crystal & case & theory & remark & result \\
\hline
clean (001) face of HfO$_2$ in the monoclinic phase & Si atom (bonded to 4 Cl, and to 2 O of the surface) of intact adsorbed SiCl4, θ = 0.95 nm⁻² & r²SCAN ΔSCF on r²SCAN+rVV10 geometries & its lab check passed, but had no case like this; the surface is metastable, as it has a lower form; at best metastable, as a reacted form is lower & Si 2p3/2 binding energy (referenced to the vacuum level of the adsorbate-free surface, calibrated to one measured line) 108.01 eV \\
low-cristobalite SiO$_2$(101) (single-silanol coverage: 4.9 nm⁻²) & band of the O-H stretch of OH bonded to Hf and Ta (one mode per cell) at the reacting site after the step Ta-O-H* + HfCl4 → Ta-O-HfCl3* + HCl (earlier: TaCl5 binds at O-H and loses Cl as HCl, then H2O replaces the grafted group's Cl with OH, releasing HCl (four times)), 1.6 nm² per periodic cell & DFT (PBEsol) & the product may have lower forms & mean bond distance of the stretching bonds 0.972 Å \\